DFT results

At the HSE06 on r²SCAN geometries level, an O atom (bonded to 1 In and 3 Zn at 1.93 to 2.31 Å) in a-InGaZnO4 (low density, 5.53 g/cc) (defect-free, quenched sample 5) (remark: such values missed their lab check; a learned potential made the glass) shows a ¹⁷O QCC (C_Q) of 2.81 MHz.